TiCuInAl (P4mm), at the lattice parameters of MnCuInAl
functional: DFT (LDA)
average DOS within approximately ±0.2 eV of the Fermi level: 0.573 states/eV per atom
⟨v$_{F}$⟩: 3.269 10⁵ m/s